First-principles data

Within transition-state theory on ωB97M-V//r2SCAN+rVV10, the reaction O-H* + Y(MeCp)3 → O-Y(MeCp)2* + MeCpH (Y(MeCp)3 = tris(methylcyclopentadienyl)yttrium) at a full inhibitor layer of butanethiol (bound by BuSH + OH* → C4H9S* + H2O; 3.3 per nm²), less one molecule per cell, on amorphous HfO2 with 6.7 OH per nm² (1.19 nm² cell, gas at 10 Pa) (remark: not checked against measurements; one patch of a glass that a learned potential made; the separated products may be too high; with estimated vibrations) is found to have a Arrhenius activation energy of desorption of the gaseous product (250 °C) of 0.92 eV and a log10 of the rate constant of desorption of the gaseous product in s⁻¹ (250 °C) of 8.2. The reaction N-H* + RuCp2 → N-Ru(C5H5)* + CpH (RuCp2 = bis(cyclopentadienyl)ruthenium) on NH$_2$-terminated α-cristobalite SiO$_2$(101) (4.9 NH$_2$/nm²) (1.63 nm² cell, gas at 10 Pa) was studied in transition-state theory on optB88-vdW//r2SCAN+rVV10 (remark: not checked against measurements; the slab has a lower form; the surface is metastable, as it has a lower form), where its Arrhenius activation energy of desorption of the gaseous product (250 °C) equals 1.08 eV and its log10 of the rate constant of desorption of the gaseous product in s⁻¹ (250 °C) equals 7.9. Within transition-state theory on HSE06-D3(BJ)//r2SCAN+rVV10, the reaction N-H* + Ru(EtCp)2 → N-Ru(EtCp)* + EtCpH (Ru(EtCp)2 = bis(ethylcyclopentadienyl)ruthenium) at a full inhibitor layer of phenol (bound by phenol → C6H5O* + H*; 1.7 per nm²), less one molecule per cell, on amorphous Si$_3$N$_4$ with surface densities of 4.3 NH$_2$ and 4.3 NH per nm² (1.16 nm² cell, gas at 10 Pa) (remark: not checked against measurements; its edge-sharing tetrahedra may be unusually reactive; one patch of a glass that a learned potential made; the slab has a lower form; with estimated vibrations) is found to have a Arrhenius activation energy of desorption of the gaseous product (250 °C) of 1.19 eV and a log10 of the rate constant of desorption of the gaseous product in s⁻¹ (250 °C) of 6.9.